Calculated properties

We ran HSE06 on N-doped amorphous In-Ga-O (one N_O, In:Ga = 1:2) (at the oxygen site whose three bonds to gallium measured 1.87, 1.88 and 2.04 Å before defect formation) (remark: a learned potential made the glass; not checked against measurements, and a related check on crystals missed; the RPA puts such levels lower in energy; one site in one model) and found that its transition level below conduction band (+1/-1) is 0.84 eV.

When a 5-layer stack of WSe2 in AbA BaB CbC BcB CbC stacking (sites labeled bottom to top, uppercase for anions and lowercase for cations) is calculated with r²SCAN+rVV10 (remark: not checked against measurements), the mean electrostatic potential at layer 5's atoms minus layer 4's (from the bottom) is -7.2 mV and the electron transfer upward from layer 4 to layer 5 is 0.10 ×10¹² cm⁻².

When Nb incorporated on the Hf sublattice in monoclinic hafnium dioxide (space group #14) (defects of charge +1, no scattering by free electrons or holes, mean over crystal directions) is calculated with HSE06 (partly with r²SCAN force constants) + T-matrix and Boltzmann transport (remark: the same calculation in r2SCAN missed its lab check on dopants that give free carriers; the defect's scattering is probably a little low; the host's anharmonic force constants fit less well than usual), the lattice thermal conductivity at 300 K (1e17 defects/cm³) is 13.1 W/(m K), the lattice thermal conductivity at 300 K (1e18 defects/cm³) is 13.0 W/(m K), the lattice thermal conductivity at 300 K (1e19 defects/cm³) is 13.0 W/(m K), the lattice thermal conductivity at 300 K (1e20 defects/cm³) is 12.4 W/(m K) and the lattice thermal conductivity at 300 K (1e21 defects/cm³) is 9.56 W/(m K).

When an In atom (bonded to 5 O; 3.02 Å from the defect) at an O vacancy (charge 0; the missing O was bonded to 2 In, 1 Ga and 1 Zn; nearest metals Zn at 1.5 Å, In at 1.9 Å, Ga at 2.1 Å, In at 3.0 Å and Ga at 3.6 Å) in amorphous InGaZnO4 generated with a cooling rate of 3 K/ps is calculated with r2SCAN (remark: such values missed their lab check, which had only other elements; a learned potential made the glass; includes a lasting rearrangement of the glass; the sign means little, as η is near 1), the quadrupole coupling C_Q of ¹¹⁵In is -296 MHz and the field-gradient asymmetry η is 0.98.

When an interstitial N2 molecule in amorphous In-Ga-Zn oxide (In:Ga:Zn = 5:1:6) (Fermi level at the conduction band minimum, against N2 gas) is calculated with DD-PBE0 (remark: a learned potential made the glass; not checked against measurements; without dispersion), the standard deviation over sites beside voids of the formation energy (charge 0) is 0.30 eV.

We ran HSE06 on Ni at a substitutional site in elemental silicon-I (remark: less sure for a partly filled d or f shell; this method missed its lab check) and found that its transition level above valence band (0/-1) is 0.60 eV and its transition level below conduction band (0/-1) is 0.54 eV. Measurements on Si (Fd-3m) find a defect level above the valence band of 0.22 eV (for Ni, acceptor, defect configuration uncertain, Hall effect or DLTS) and a defect level below the conduction band of 0.43 eV (for Ni, acceptor).

We ran PW6B95-D3(BJ)//ωB97X-D3(BJ) on the gas-phase oxidative addition RhCp(CO) + CH4 → RhH(CH3)Cp(CO) (remark: the same calculation in ωB97M-V missed its lab check on transition metals' reaction enthalpies) and found that its reaction enthalpy at 298 K is -57.3 kJ/mol.

When an O atom (bonded to 1 Ga and 3 Zn; 3.65 Å from the defect) at an O vacancy holding one H (charge +1; as H on metal; the missing O was bonded to 4 Zn; nearest metals Zn at 1.8 Å, Zn at 2.0 Å, Zn at 2.5 Å, Zn at 3.0 Å and Ga at 3.0 Å) in Ga-Zn-O in the amorphous phase (Ga:Zn at. ratio 1:2) is calculated with LAK on r²SCAN geometries (remark: such values missed their lab check; a learned potential made the glass), the quadrupole coupling C_Q of ¹⁷O is -3.72 MHz.

When gaseous AsO (name: arsenic monoxide) is calculated with ωB97X-D3(BJ), the As-O distance is 1.611 Å.

We ran r²SCAN+rVV10 on monoclinic (P21/c) HfO2 with Ni on 9.38% of the cation sites and compensating vacancies on 4.69% of the O sites (stress-free, one quasi-random Hf29Ni3O61 cell) and found that its effective coordination number of Ni is 5.1, its mean bond length of Ni is 2.057 Å, its effective coordination number of Hf is 6.5, its mean bond length of Hf is 2.113 Å, its effective coordination number of O is 3.4 and its mean bond length of O is 2.112 Å.

We ran r²SCAN+rVV10//rev-vdW-DF2 on Me-amd/CoSi(100) (Co/Si-terminated) (1.56 nm² cell, Me-amd: N,N'-dimethylacetamidinate) (remark: not checked against measurements; at best metastable in rev-vdW-DF2; a forced packing, past saturation; the slab's lower magnetic state isn't used) and found that its mean formation energy per adsorbate (4.5 per nm², against CH4(g), NH3(g) and H2(g)) is 4.14 eV.

We ran r²SCAN-D4//PBE0-D3(BJ) on the gas-phase reaction Ga(OtBu)3 + HF → GaF(OtBu)2 + tBuOH (remark: not checked against measurements) and found that its reaction enthalpy at 298 K is -23.4 kJ/mol.

When hafnium antisite on the silicon site paired with silicon interstitial in hafnium disilicide (HfSi2) (space group #63) (lowest-energy configuration found) is calculated with RPBE + dilute-defect thermodynamics with r²SCAN vibrations (remark: not checked against measurements), the log10 of the equilibrium concentration per lattice site at 400 °C (stoichiometric crystal) is -39.1, the log10 of the equilibrium concentration per lattice site at 400 °C (0.2 at.% excess Hf) is -34.1 and the log10 of the equilibrium concentration per lattice site at 400 °C (0.2 at.% excess Si) is -41.7.

We ran r²SCAN-D4//ωB97X-D3(BJ) on the WF3⁻ + NH2 channel of dissociative attachment to WF3(NH2) in the gas phase (remark: not checked against measurements) and found that its thermochemical threshold energy at 0 K is 2.59 eV.

When a Zn atom (neighbours O at 1.90, 1.91, 1.91 and 2.35 Å; nearest metal Ga at 2.87 Å; 2.34 Å from the defect) at interstitial H (charge +1; as a hydroxyl; nearest metals Zn at 2.3 Å, Zn at 2.4 Å, Zn at 2.5 Å, Zn at 2.8 Å and Zn at 3.2 Å) in Ga-Zn-O in the amorphous phase (Ga:Zn at. ratio 1:1) is calculated with r2SCAN (remark: not checked against measurements; a learned potential made the glass; without the cell's charged background, about 0.2 eV higher per unit of positive charge; with the core hole its sign may differ), the initial-state Zn 1s binding-energy shift (relative to its element's mean in the defect-free film) is -0.20 eV and the initial-state Zn 1s binding-energy shift (relative to the same atom without the defect) is 0.94 eV.

When the solution reaction HF + B(NH2)2(NHB(OH)(NH2)) → B(NH2)3 + BF(OH)(NH2) (solvent: water) (1 M undissociated species in pure water, implicit solvent only) is calculated with ωB97M-V/C-PCM//B3LYP-D4 (remark: ωB97M-V favors borates' fluorination far too much, to judge by measurements), the Gibbs energy of reaction at 25 °C is -60.5 kJ/mol.

When an isolated pair of neutral As and Kr atoms (lowest electronic state found, the interaction energy over the bare nuclei's repulsion) is calculated with scalar-relativistic r²SCAN (remark: not checked against measurements), the screening function (3.5 Å apart) is 9.47e-06 and the screening function (3.75 Å apart) is 2.63e-06.

We ran r²SCAN-D4//ωB97X-D3(BJ) on the gas-phase dissociative electron attachment e⁻ + RuCpEt(CO) → RuCp(CO) + C2H5⁻ (remark: not checked against measurements) and found that its thermochemical threshold energy at 0 K is 3.29 eV.

When the gas-phase dissociative ionization e⁻ + TaO(NH2) → Ta(NH2) + O⁺ + 2 e⁻ is calculated with CCSD(T)//ωB97X-D3(BJ) (remark: not checked against measurements), the thermochemical threshold energy at 0 K is 21.63 eV.

When HCOO on F/Mo(110) at an F precoverage of 7.1 atoms/nm² (1.12 nm² of surface per periodic cell) is calculated with rev-vdW-DF2 (remark: the layer rearranges into a higher form than its reference, and a lower one may exist), the shortest bond from adsorbate O to surface Mo is 2.13 Å, the shortest bond from adsorbate C to surface Mo is 2.32 Å, the longest O-C bond length within the adsorbate is 1.36 Å and the C-H bond length within the adsorbate is 1.10 Å.

We ran RPBE//rev-vdW-DF2 on CH3CH2CH2CH(ads) on Ir(211) (remark: the same calculation in rev-vdW-DF2 missed its lab check) and found that its formation energy (against CH4(g) and H2(g)) is 2.87 eV.

When a surface N atom (bonded to H and Al, and to Si of the adsorbate; accepting an H bond from N, donating an H bond to N; 0.1 Å above the adsorbate-free surface's top heavy atom) beside the adsorbed product of the step N-H* + SiMe3(NMe2) → N-SiMe3* + HNMe2 on AlN(10-10), with one NH2 on each top Al and one H on each top N (coverage 1.08 per nm²) is calculated with r²SCAN on r²SCAN+rVV10 geometries (remark: the product may have lower forms), the Bader charge of N (ground state) is -1.96 e and the Bader charge of N (with the core hole, counting its charge) is -1.55 e.

We ran HSE06 on r²SCAN geometries on a Zn atom (neighbours O at 1.89, 2.00, 2.01 and 2.13 Å; nearest metal Zn at 2.99 Å; 3.56 Å from the defect) at interstitial H (charge +1; as a hydroxyl; nearest metals Ga at 2.3 Å, Zn at 2.5 Å, In at 2.5 Å, Ga at 2.6 Å and Zn at 2.9 Å) in amorphous In-Ga-Zn oxide (In:Ga:Zn = 2:1:2) (remark: such values missed their lab check; a learned potential made the glass) and found that its quadrupole coupling C_Q of ⁶⁷Zn is 27.1 MHz and its field-gradient asymmetry η is 0.37.

We ran TASK on r²SCAN geometries on Si3Ge (P-4m2) with a substitutional Sn concentration of 3.8×10²⁰/cm³ (3.12% of Ge lattice sites) (ordered alloy, neutral dopants in a periodic supercell, undoped r2SCAN lattice parameters, without SOC) (remark: not checked against measurements) and found that its number of free carriers per dopant in the host's bands is 0.00.

We ran r2SCAN on a single layer of SnS-type GeS (at +4% strain along the armchair axis with the other axis held, in a form with the polar displacement turned along the zigzag axis, on the polar form's lattice) (remark: not checked against measurements) and found that its energy relative to the polar form is 1174.24 meV per 4-atom cell.

When SiI4 adsorbed on a β-Si3N4(0001) surface terminated with 6.0 NH2 nm⁻² and 6.0 NH nm⁻² (molecular adsorbate, areal density 0.67 nm⁻²) is calculated with ωB97M-V//r²SCAN+rVV10 (remark: not checked against measurements), the adsorption energy (negative if bound) is -0.59 eV.

We ran ωB97M-V/C-PCM//B3LYP-D4 on the aqueous cleavage of the Si-N bond of Si(SiH3)(NH2)2-NHSiH3 (a cluster model of silicon-rich nitride) by HF (3 additional explicit water molecules, 1 M etchant, associative mechanism) (remark: this method missed its lab check; in ωB97M-V/SMD it lies below a neighboring minimum, so is no barrier from that side) and found that its Gibbs energy of the first transition state relative to the separated reactants (Si-F forms, 25 °C) is 13.2 kJ/mol, its Gibbs energy of the second transition state relative to the separated reactants (2 H transfers, 25 °C) is 5.7 kJ/mol, its Gibbs energy of the fourth transition state relative to the separated reactants (H transfer, 25 °C) is -11.1 kJ/mol and its Gibbs energy of the sixth transition state relative to the separated reactants (Si-N breaks, 25 °C) is -12.8 kJ/mol.

We ran r²SCAN+rVV10 on the reaction La-O + NH3 → La-NH2 + H-O of one molecule with one La-O bond in amorphous phase of LaAlO3 (one bond chosen for a low-lying TS, d(La–O) = 2.28 Å, ∠La–O–La = 103° and 114° from this bond, 6 O on the attacked La, 3 La on the leaving O) (remark: a learned potential made the glass; other bonds change too) and found that its zero-point correction to the energy of the molecule beside the bond before it reacts (relative to the free gas and the empty glass) is 0.17 eV.

When P42/nmc tetragonal HfO2:(La,F), La on 6.25% of cation sites, F on 3.12% of anion sites (fully relaxed Hf30La2O62F2 supercell, one special quasi-random structure) is calculated with r²SCAN+rVV10 (remark: the tetragonal cell is distorted, and is tetragonal only on average), the mean Born effective charge of La is 4.21 e, the mean Born effective charge of Hf is 5.24 e, the mean Born effective charge of O is -2.62 e and the mean Born effective charge of F is -1.58 e.

When an In atom (bonded to 4 O; 3.01 Å from the defect) at an O vacancy holding one H (charge +1; as H on metal; the missing O was bonded to 3 In and 1 Zn; nearest metals In at 2.0 Å, Zn at 2.5 Å, In at 2.6 Å, In at 2.8 Å and In at 3.0 Å) in amorphous In-Zn oxide (In:Zn = 5:1) is calculated with HSE06 on r²SCAN geometries (remark: such values missed their lab check, which had only other elements; a learned potential made the glass), the quadrupole coupling C_Q of ¹¹⁵In is 306 MHz.

When the reaction O-[C4H12NSi]* + HfCpCl3 → O-Hf(C5H5)Cl2* + [C4H12NSi]Cl (HfCpCl3 = trichloro(cyclopentadienyl)hafnium) at a full inhibitor layer of bis(dimethylamino)dimethylsilane (bound by SiMe2(NMe2)2 + H* → SiC4H12N* + C2H7N; 2.1 per nm²), less one molecule per cell, on amorphous SiO2 surface bearing 4.1 OH groups per nm² (lateral cell area 1.45 nm², under 10 Pa of gas) is calculated with transition-state theory on rev-vdW-DF2//r²SCAN+rVV10 (remark: not checked against measurements; one patch of a glass that a learned potential made; the reference layer relaxed to a lower form; the slab has a lower form; with estimated vibrations), the log10 of the net rate per site in s⁻¹, ignoring competing reactions (150 °C) is -15.4, the log10 of the net rate per site in s⁻¹, ignoring competing reactions (250 °C) is -12.7 and the log10 of the net rate per site in s⁻¹, ignoring competing reactions (350 °C) is -10.9.

We ran r²SCAN+rVV10 on a short-circuited metal-ferroelectric-metal capacitor of P4mm BaTiO3(001) with SrO-terminated SrRuO3(001) as the metal (21 cation planes thick, ending in TiO2, cubic perovskite SrRuO3 strained to fit the film, abrupt single-domain model, planes counted from the interface that the polarization points away from) (remark: not checked against measurements) and found that its out-of-plane polar cation-anion offset in cation plane 13 is 0.10 Å, its out-of-plane polar cation-anion offset in cation plane 14 is 0.08 Å, its out-of-plane polar cation-anion offset in cation plane 15 is 0.10 Å, its out-of-plane polar cation-anion offset in cation plane 16 is 0.08 Å, its out-of-plane polar cation-anion offset in cation plane 17 is 0.10 Å and its out-of-plane polar cation-anion offset in cation plane 18 is 0.08 Å.